{"formula": "orthorhombic Bi₃ScS₆", "sg": "Pnnm, No. 58", "xc": "HSE06", "volume [Å³ per atom]": 25.4}